pristine Ru(0001), reaction Ru(EtCp)2 → C14H17Ru* + H* (by C-H scission; Ru(EtCp)2 = bis(ethylcyclopentadienyl)ruthenium) at a full inhibitor layer of ethanol (bound by EtOH → C2H5O* + ½ H2; 5.7 per nm²), less one molecule per cell,, 1.57 nm² cell; optB88-vdW//r2SCAN+rVV10 (remark: not checked against measurements; the inhibitors move aside, over an unknown barrier); reaction energy before product desorption, relative to the separated reactants -0.06 eV
CH3CH(CH3)OH* decomposition to CH3CH(CH3)O* + H* on the Si termination of C49-TiSi2(021) in the a < c < b cell setting; optB88-vdW//rev-vdW-DF2 (remark: not checked against measurements); ΔE_rxn (species adsorbed separately) -1.49 eV